Computed values

* non-crystalline SiO2 with 2.1 O–Si(CH3)3 and 2.1 OH per nm², one impact of a neutral 25 eV Ar atom, θ_i = 0°, b = 1.65 Å from H at +1.5 Å and 0.92 Å from O at −1.2 Å relative to the top, T_slab = 0 K, at max force on the projectile: HSE06 on r2SCAN geometries (remark: not checked against measurements; one trajectory, not a mean; a learned potential made the glass) potential energy with respect to the substrate at rest and the projectile at infinite separation 6.96 eV